Simulation summary

Within HSE06 with spin-orbit coupling where it matters, averaged at 300 K, over all directions, TlNbOI4 (C2) (carriers: holes) is found to have an average hole effective mass (HSE06) of 0.51 mₑ.

Lu6In5SbO18 (Cm) (carriers: both) was studied in HSE06 with spin-orbit coupling where it matters, averaged at 300 K, over all directions, where its average hole effective mass (HSE06) equals 6.01 mₑ.

ordered Mg0.25Hg0.5Cd0.25Se (I-42m) was studied in HSE06 with spin-orbit coupling where it matters, averaged at 300 K, over all directions, where its average hole effective mass (HSE06) equals 0.78 mₑ.

Within HSE06 with spin-orbit coupling where it matters, averaged at 300 K, over all directions, tolovkite (IrSbS) is found to have an average hole effective mass (HSE06) of 0.45 mₑ.

Within HSE06 with spin-orbit coupling where it matters, averaged at 300 K, over all directions, Ag2CdSnSe2S2 (C2) is found to have an average hole effective mass (HSE06) of 0.81 mₑ.

Within HSE06 with spin-orbit coupling where it matters, averaged at 300 K, over all directions, ordered GeTe0.8S0.2 (Imm2) is found to have an average hole effective mass (HSE06) of 0.13 mₑ.

Within HSE06 with spin-orbit coupling where it matters, averaged at 300 K, over all directions, ThCr2Si2-type BaCu2S2 is found to have an average hole effective mass (HSE06) of 1.25 mₑ.

Within HSE06 with spin-orbit coupling where it matters, averaged at 300 K, over all directions, Cu3In2GaSe6 (C2) is found to have an average hole effective mass (HSE06) of 0.75 mₑ.

Cu2ZnSiTe2Se2 (C2) (carriers: holes) was studied in HSE06 with spin-orbit coupling where it matters, averaged at 300 K, over all directions, where its average hole effective mass (HSE06) equals 0.41 mₑ.

Ga2GeTe (I-42d) was studied in HSE06 with spin-orbit coupling where it matters, averaged at 300 K, over all directions, where its average hole effective mass (HSE06) equals 0.31 mₑ.

Within HSE06 with spin-orbit coupling where it matters, averaged at 300 K, over all directions, BeP2 (C2/c) is found to have an average hole effective mass (HSE06) of 0.42 mₑ.

BaGa2As2 (P2_1/c) was studied in HSE06 with spin-orbit coupling where it matters, averaged at 300 K, over all directions, where its average hole effective mass (HSE06) equals 0.59 mₑ.

Within HSE06 with spin-orbit coupling where it matters, averaged at 300 K, over all directions, ZnGaPS (R3m) is found to have an average hole effective mass (HSE06) of 0.53 mₑ.

Cu2CdSnTe3Se (Cm) was studied in HSE06 with spin-orbit coupling where it matters, averaged at 300 K, over all directions, where its average hole effective mass (HSE06) equals 0.48 mₑ.

ordered Hg0.2Cd0.8S (R3m) was studied in HSE06 with spin-orbit coupling where it matters, averaged at 300 K, over all directions, where its average hole effective mass (HSE06) equals 1.05 mₑ.